DFT results

α-cristobalite SiO₂(101) with a single-silanol density of 4.9 nm⁻², band of the rock of CH3 bonded to N (the 2nd highest in wavenumber of 3 such; 3 modes per cell) at the reacting site after the step La-O-H* + Hf(NMe2)4 → La-O-Hf(NMe2)3* + HNMe2 (earlier: LaCp3 binds at O-H and loses Cp as CpH, then H2O replaces the grafted group's Cp with OH, releasing CpH (twice)), 1.6 nm² per periodic cell; rev-vdW-DF2 (remark: such values missed their lab check in r2SCAN+rVV10; other bonds also changed, which the equation doesn't show; the product may have lower forms); intensity-weighted harmonic frequency ΣI_iω_i/ΣI_i 1117 cm⁻¹